First-principles data

Formula	Symmetry	System	Functional	Result
NbV (100) surface	Cmmm	9.6 Å film	rVV10	work function 3.97 eV
β-Nb2N	P-31m	B substituting for N (site 2 of 2), 16.7% B	DFT-LDA	density of states within about 0.4 eV of the Fermi level 0.405 states/eV per atom